Calculated properties

Task: estimate the r2SCAN with HSE06 band edges result for an α-FeSi2/Si(110) Schottky junction, with Te segregated at the interface (remark: this method failed its lab check).
Answer: n-type Schottky barrier height 0.11 eV and p-type Schottky barrier height 1.01 eV

Task: estimate the r2SCAN+rVV10 with HSE06 band edges result for a TiTc(110) contact on La2Zr2O7(110) (remark: this method failed a lab check: a barrier's change between two metals on one substrate).
Answer: n-type Schottky barrier height 1.66 eV and p-type Schottky barrier height 3.89 eV